Calculated properties

With r²SCAN, we obtain for the (001) surface of FeSi-type RuSi (space group P213) (7.0 Å film) a surface energy σ of 2.3 J/m^2.
Calculations on the (100) surface of WTiO4 (space group I-4m2) (5.9 Å film) with PBE yield a surface energy σ of 1.2 J/m^2.
Calculations on the (100) surface plane of FeB-type hafnium monosilicide (10.2 Å film) with PBEsol yield a surface energy σ of 2.7 J/m^2.
With r2SCAN+D4, we obtain for the (001) surface plane of NaCl-type lanthanum antimonide (9.8 Å film) a surface energy σ of 0.6 J/m^2.